First-principles data

| crystal | space group | system | theory | smallest nearest-neighbour separation between aluminum atoms [Å] | shortest Al–In distance [Å] | shortest Al–Ni distance [Å] | smallest nearest-neighbour separation between indium atoms [Å] | shortest In–Ni distance [Å] | smallest nearest-neighbour separation between nickel atoms [Å] |
|---|---|---|---|---|---|---|---|---|---|
| cubic NiAl intermetallic | Pm-3m | random substitution of aluminum by indium, concentration 50% on the aluminum sublattice, 25.0 per 100 sites overall | DFT (PBEsol) | 2.81 | 2.87 | 2.37 | 2.89 | 2.51 | 2.57 |